Mercury at the gold position (Hg_Au) in Au3In4 intermetallic in I-43d, #220 (substitution level 1/12) was studied in r²SCAN, where its lattice parameter along the a axis equals 8.512 Å, its doped-site bond distance d_avg, averaged over the 8 nearest neighbours equals 3.069 Å and its ΔV/V (per-atom volumes) equals 1.593 %. Neutral interstitial carbon (C_i) in Sc5CSe4 in I4/m, #87 (supercell size: 30 atoms, reference: pure elements) was studied in r²SCAN, where its defect formation energy equals -0.79 eV. Within r2SCAN+rVV10, barium at the rubidium position (Ba_Rb) in rubidium palladium hydride Rb2PdH6 in Fm-3m, #225 (substitution level 1/8) (remark: doubtful) is found to have a total spin magnetic moment of the cell of 0.111 μ_B and a largest single-site spin moment (m_max) of 0.006 μ_B. A (010) film of manganese palladium telluride MnPdTe4 (~8 Å thick ({11-20} of the parent hexagonal lattice), outermost Mn replaced by Cd) was studied in HSE06 (remark: doubtful), where its spin polarization near the Fermi level equals 26.82 %. RuCo3Cu4Au in Imm2 was studied in PET-OMat-S (machine-learned potential), where its VRH shear modulus G equals 58.94 GPa, its Hill Young's modulus E_H equals 158.3 GPa, its ω_max(Γ) of the simulation cell equals 241.3 cm-1, its Poisson's ratio from the Hill-averaged bulk and shear moduli equals 0.343, its longitudinal acoustic velocity (polycrystalline average) equals 4.795 km s⁻¹ and its aggregate shear-wave velocity V_S equals 2.345 km s⁻¹. Within HSE06, a (001) film of magnesium tantalum germanide MgTaGe (ca. 14 Å thick, in the ordered crystal's own setting, outermost Mg sites occupied by Cd) is found to have a work function of 4.49 eV. Within rev-vdW-DF2, a neutral Ni-on-Ru antisite in Sc2RuNi in Fm-3m (32-atom cell) is found to have a near-Fermi-level density of states (DOS, window half-width ≈ 0.4 eV) of 0.520 states/eV per atom. Within PET-MAD-S 1.6+D3(BJ) (machine-learned potential), a sheet of 16H polytype of CdI2 in P63mc, #186 (3-layer-thick film) is found to have a cleavage energy E_cl of 0.23 J/m².